crystal, system, functional, remark, result
"TiN (100), bare", "reaction C2H5O* → C2H5* + O* at a full inhibitor layer of ethanol (bound by EtOH → C2H5O* + ½ H2; 6.7 per nm²), 1.78 nm² cell", r²SCAN+rVV10, this method missed its lab check on layers' densities and losses, activation energy barrier 1.98 eV
clean W(110), "reaction C11H26NSi* → C8H17* + C3H9NSi* at a full inhibitor layer of (dimethylamino)dimethyl(octyl)silane (bound by SiMe2(nOct)(NMe2) → SiC11H26N* + CH3*; 1.3 per nm²), 1.48 nm² cell", RPBE//r²SCAN+rVV10, r2SCAN+rVV10 missed its lab check on layers' densities and losses; an unconfirmed saddle; the saddle may be that of another motion, activation energy barrier 0.47 eV
"Si(100)-(2×1), with one H on each dimer atom", "reaction C4H10O3P* + H2O → BuPO3H2 + OH* at a full inhibitor layer of butylphosphonic acid (bound by BuPO3H2 + H* → PC4H10O3* + H2; 5.1 per nm²), 1.18 nm² cell", HSE06-D3(BJ)//r²SCAN+rVV10, r2SCAN+rVV10 missed its lab check on layers' densities and losses, surface reaction barrier starting from the adsorbed state 1.09 eV; ETS − E(separated reactants) 0.77 eV; adsorbed-product state energy with respect to the isolated reactants -0.53 eV; ΔE_rxn (separated reactants → separated products) 0.78 eV; energy of desorption of the volatile product 1.30 eV
hydroxyl-covered (-111) face of monoclinic-phase HfO2 with 2.3 singly coordinated and 2.3 bridging OH species per nm², "reaction Ru(dmbd)(CO)3 → Ru(dmbd)(CO)2* + CO (Ru(dmbd)(CO)3 = tricarbonyl(2,3-dimethylbutadiene)ruthenium), 1.31 nm² cell", rev-vdW-DF2//r²SCAN+rVV10, r2SCAN+rVV10 missed its lab check on barriers, surface reaction barrier starting from the adsorbed state 1.52 eV; ETS − E(separated reactants) 0.72 eV